Simulation summary

CH₂N(a) → HCN(a) + H(a) on CoSi₂(110)-Co/Si; RPBE//rev-vdW-DF2 (remark: not checked against measurements); reaction energy with each species adsorbed separately 0.56 eV
otherwise H-passivated (110) surface of Si, band of the Si-H stretch of SiH2 bonded to Cl and Ge (the higher in wavenumber of 2 such; one mode per cell) at the reacting site after the step SiH2Cl2(g) → SiH2Cl* + Cl* (at two bonded surface atoms (bare Si and bare Ge)), supercell cross-section 1.3 nm²; rev-vdW-DF2 (remark: not checked against measurements; the product may have lower forms); integrated IR absorption intensity per cell, polarised along the surface normal 0.5 km/mol
hydroxylated bixbyite-type In₂O₃(111), 3.4 bridging OH/nm², etch step *In + *OH + HF(g) + H2O(g) → *In-F + H2O(g) + H2O(g) (HF turning OH into H2O, with H2O as the proton's relay), supercell cross-section 1.78 nm²; r2SCAN+rVV10 (remark: not checked against measurements; no saddle was found; the barrier from the intact adsorbed state is unknown); activation energy relative to the start of the reaction path 0.00 eV
SiCl₂/Mo₃Si(110) (Si-terminated, Si precoverage 14.8 nm⁻²), cell cross-section 1.35 nm^2; rev-vdW-DF2 (remark: an adsorbed state may be short-lived; the layer has a lower arrangement that the search missed); nearest-neighbor distance from adsorbate Si to surface Si 2.38 Å; maximum Cl-Si bond length within the adsorbate 2.12 Å
α-quartz SiO₂(10-10), vicinal silanol density 7.6 nm⁻², band of the rock of CH3 bonded to Si (mixed with the antisymmetric Si-C stretch of CH3 bonded to Si; the 2nd highest in wavenumber of 3 such; 2 modes per cell) at the reacting site after the step O-H* + SiMe3(NMe2) → O-SiMe3* + HNMe2, supercell cross-section 1.3 nm²; r2SCAN+rVV10 (remark: such values missed their lab check in r2SCAN+rVV10; the product may have lower forms); intensity-weighted average harmonic wavenumber 769 cm^-1; vibrational wavenumber in the harmonic approximation with hydrogen exchanged for deuterium 629 cm^-1
an extra C atom in amorphous WN, mean over cells, at the highest saddle of the easiest endless path; r2SCAN (remark: a learned potential made the glass); d_NN of C 1.70 Å; CN of C 4.7
orthorhombic TiSi (Pnma, #62), Ir_{Si}, Δμ_i ≤ 0 and vacancy E_f ≥ 0 as the only bounds on the rich limits, no limits from other compounds; optB86b-vdW on r2SCAN geometries (remark: not checked against measurements); solution energy of Ir under Ti-rich conditions, relative to bulk Ir -0.73 eV; solution energy of Ir under Si-rich conditions, relative to bulk Ir 0.81 eV
bare Ir(111), F atom (bonded to Ir of the surface) of the adsorbed product of the step WF6 → WF5* + F*, coverage 0.98 per nm²; RPBE ΔSCF on r2SCAN+rVV10 geometries (remark: its lab check passed, but had no case like this; the product may have lower forms); F 1s BE (vs. E_F, one-point calibration to experiment) 681.87 eV